Simulation summary

Electrons in the conduction band of ilmenite ZnSnO₃ was studied in HSE06 + spin-orbit coupling, where its Seebeck coefficient at 600 K (doping 1e+18 per cm³) equals -401 μV/K, its Seebeck coefficient at 600 K (doping 1e+19 per cm³) equals -211 μV/K and its Seebeck coefficient at 600 K (doping 1e+20 per cm³) equals -68 μV/K.
CsV₃[BP₂O₈(OH)₂]₂·2H₂O (C2/m) was studied in r²SCAN+U and HSE06, where its strongest infrared line equals 3001 cm-1, its strongest infrared line's intensity equals 7357 km/mol, its total infrared intensity equals 43869 km/mol and its highest polar longitudinal frequency equals 3515 cm-1.
Within DFT-r2SCAN, EuMgH₄ (Cmc2₁) is found to have a volume of 11.7 Å³/atom.
VAu₄ (I4/m) (300 K) was studied in DFT-r2SCAN, where its median free path (heat carriers) equals 11 nm, its median speed (heat carriers) equals 1.5 km/s and its median lifetime (heat carriers) equals 6.6 ps.
MgAl₂Te₄ (I4̄) was studied in r²SCAN and r²SCAN+rVV10 (remark: signs depend on the cell's orientation), where its Pockels coefficient (r41) equals -2.96 pm/V, its Pockels coefficient (r63) equals -2.68 pm/V, its Pockels coefficient (r13) equals 0.73 pm/V and its Pockels coefficient (r51) equals 0.62 pm/V.
BaAl₂GeS₆ (P1) was studied in DFT-r2SCAN, where its largest Pockels coefficient equals 4.40 pm/V, its largest n3r equals 46.9 pm/V and its largest n3r over the permittivity along the field equals 3.88 pm/V.
Within DFT-HSE06, holes in Tm(HCO2)3 (R3m) is found to have a highest power factor over relaxation time (300 K) of 50 ×10¹⁰ W/(m K² s), a highest power factor over relaxation time (600 K) of 78 ×10¹⁰ W/(m K² s) and a highest power factor over relaxation time (900 K) of 93 ×10¹⁰ W/(m K² s).
Ag₄MnTe₄ (I4̄2m) was studied in r²SCAN+rVV10, where its highest phonon frequency equals 173 cm-1, its mean phonon frequency equals 99 cm-1, its Debye temperature of the mean phonon frequency equals 189 K, its widest phonon gap equals 10 cm-1, its zero point energy equals 18.4 meV/atom and its isochoric specific heat at 298 K equals 0.220 J/(g K).
Within HSE06 + spin-orbit coupling, BeZnSi₂P₄ (I4̄) is found to have a undoped carriers of each sign (900 K) of 6e+14 per cm³.
As measured, NaAlSiO4 (nepheline, P63) has a refractive index of 1.542 (at 589 nm) and a size of the birefringence of 0.005 (single crystal, at 589 nm). Within DFT-r2SCAN, NaAlSiO4 (P213) (remark: has imaginary modes) is found to have an electronic permittivity of 2.22, an ionic permittivity of 4.05, a refractive index of 1.49, a birefringence of 0.000, a reflectance below the gap of 0.039 and an electronic polarisability of 6.82 Å³ per formula unit.
Within r²SCAN + spin-orbit coupling, positive charge carriers (holes) in Ca₅MgSe₆ (C2/m) is found to have a Seebeck coefficient at 600 K (doping 1e+18 per cm³) of 585 μV/K, a Seebeck coefficient at 600 K (doping 1e+19 per cm³) of 388 μV/K, a Seebeck coefficient at 600 K (doping 1e+20 per cm³) of 200 μV/K and a Seebeck coefficient at 600 K (doping 1e+21 per cm³) of 71 μV/K.
ZnGa₂Te₃S (P1) was studied in r²SCAN+rVV10 and r²SCAN, where its mean longitudinal polar phonon equals 28 meV.
Within DFT-r2SCAN, Na₅Eu₄Si₄O₁₆F (I4̄) is found to have a rms displacement at 298 K (O, c) of 0.102 Å, a rms displacement at 298 K (O, perpendicular to c) of 0.100 Å, a rms displacement at 298 K (F, c) of 0.149 Å and a rms displacement at 298 K (F, perpendicular to c) of 0.097 Å.
Within HSE06 + spin-orbit coupling, positive charge carriers (holes) in Ba₂HfZrS₆ (Fm3̄m) is found to have a Seebeck coefficient at 900 K (doping 1e+18 per cm³) of 732 μV/K, a Seebeck coefficient at 900 K (doping 1e+19 per cm³) of 559 μV/K, a Seebeck coefficient at 900 K (doping 1e+20 per cm³) of 362 μV/K and a Seebeck coefficient at 900 K (doping 1e+21 per cm³) of 170 μV/K.
chalcopyrite-type CuPN₂ (600 K) was studied in DFT-r2SCAN, where its cubic forces at classical thermal displacements percent of harmonic equals 20, its four phonon percent of heat carrying phonons scattering equals 27 and its tunnelling percent of conductivity equals 8.
Electrons in Ge2TeS2 (Cc) was studied in r²SCAN + spin-orbit coupling, where its Seebeck coefficient at 300 K (doping 1e+18 per cm³) equals -562 μV/K, its Seebeck coefficient at 300 K (doping 1e+19 per cm³) equals -367 μV/K, its Seebeck coefficient at 300 K (doping 1e+20 per cm³) equals -196 μV/K and its Seebeck coefficient at 300 K (doping 1e+21 per cm³) equals -69 μV/K.
InGaSeS₂ (Cmc2₁) (300 K) was studied in r²SCAN+rVV10, where its cubic forces at classical thermal displacements percent of harmonic equals 18, its four phonon percent of heat carrying phonons scattering equals 6 and its tunnelling percent of conductivity equals 2.
Electrons in Y2MgSe4 (Fd-3m) was studied in HSE06 + spin-orbit coupling, where its Seebeck coefficient at 600 K (doping 1e+18 per cm³) equals -455 μV/K, its Seebeck coefficient at 600 K (doping 1e+19 per cm³) equals -261 μV/K and its Seebeck coefficient at 600 K (doping 1e+20 per cm³) equals -101 μV/K.
Sr₉Cu₂Zn₄O₁₄ (C2/m) was studied in DFT-r2SCAN, where its rms displacement along one axis at 0 K (Sr) equals 0.040 Å, its rms displacement along one axis at 0 K (Cu) equals 0.045 Å, its rms displacement along one axis at 0 K (Zn) equals 0.041 Å and its rms displacement along one axis at 0 K (O) equals 0.060 Å.
BaIrO₄ (P1̄) was studied in DFT-HSE06, where its electronic permittivity equals 4.33, its refractive index equals 2.08, its birefringence equals 0.547, its reflectance below the gap equals 0.123 and its electronic polarisability equals 12.4 Å³ per formula unit.
Within HSE06 + spin-orbit coupling, Cu₃AsO₄ (P4̄3m) is found to have a undoped Seebeck coefficient with scattering by density of states (300 K) of -577 μV/K and a undoped Seebeck coefficient with scattering by density of states (900 K) of -194 μV/K.
Within r²SCAN+rVV10, CdCl2-type CdBr₂ is found to have a rms displacement along one axis at 298 K (Cd) of 0.146 Å and a rms displacement along one axis at 298 K (Br) of 0.137 Å.
Within r²SCAN + spin-orbit coupling, YAlSi (Cmcm) (remark: The undoped crystal's own electrons and holes change the coefficient by 10 μV/K or more up to 10²¹ per cm³ at 300 K, up to 10²¹ at 600 K and up to 10²¹ at 900 K, and the second set's often at heavier doping and lower temperature too. Those values hang on the overlap, and on giving electrons and holes the same relaxation time. r2SCAN can close a real gap) is found to have a undoped Seebeck coefficient (c, 300 K) of 0 μV/K, a undoped Seebeck coefficient (c, 600 K) of 0 μV/K and a undoped Seebeck coefficient (c, 900 K) of 0 μV/K.
Electrons in the conduction band of pabstite (BaSnSi₃O₉) was studied in HSE06 + spin-orbit coupling, where its highest power factor over relaxation time (300 K) equals 3.0 ×10¹⁰ W/(m K² s), its highest power factor over relaxation time (600 K) equals 8.0 ×10¹⁰ W/(m K² s) and its highest power factor over relaxation time (900 K) equals 15 ×10¹⁰ W/(m K² s).